## rock-salt MgO, Rh_Mg, net spin 1 μB at charge +2 and 0 μB at charge +1
r²SCAN results
remark: the carrier changes its orbital on the way; from an extrapolated curve; such barriers missed their lab check, and real ones can be far lower
classical thermal barrier for hole capture from the 1D configuration-coordinate model, starting charge state +1: 0.16 eV
activation barrier for capture of a hole at charge +1, Marcus model: 0.16 eV

## hydroxylated monoclinic HfO₂(1̄11) slab carrying 2.3 bridging and 2.3 terminal OH groups per square nanometer, band of the Hf-O stretch of OH bonded to Hf (mixed with the motion of the slab's own bonds; torsion of OH bonded to Hf; one mode per cell) at the reacting site before the step O-H* + ZrCl4 → O-ZrCl3* + HCl, 1.3 nm² cell
GGA-PBEsol results
avg. bond length (stretching bonds): 2.049 Å